DFT results

* RhSrSi<sub>6</sub> (space group P4/mmm, No. 123): PBEsol (remark: without LO-TO splitting) highest zone-center phonon frequency 447 cm⁻¹
* BiAlTe<sub>2</sub> (space group C2/c, No. 15): SCAN+rVV10 (remark: doubtful: it includes the strain energy of another functional's geometry) formation energy -0.17 eV per atom
* Ag<sub>4</sub>KCs<sub>3</sub>O<sub>4</sub> (space group P1, No. 1): HLE16 mean electron effective mass 0.89 electron masses
* CdSrK<sub>2</sub>Cl<sub>6</sub> (space group Fm-3m, No. 225): LC-ωPBE computed band gap 10.97 eV
* Ni<sub>2</sub>MoSi<sub>2</sub> (space group P4/mbm, No. 127): SOGGA11 density of states within about 0.2 eV of the Fermi level 0.208 states/eV per atom
* ZnHgMgTe<sub>3</sub> (space group Imm2, No. 44): SCAN+rVV10 volume 31.6 Å³ per atom
* Cu2ZnHfS4 (space group I-42m), +1.6% biaxial strain in the (001) plane: HSE12s+SOC computed smallest direct gap 2.495 eV
* PtRhTi (space group Imm2, No. 44): r2SCAN+SOC volume 14.9 Å³ per atom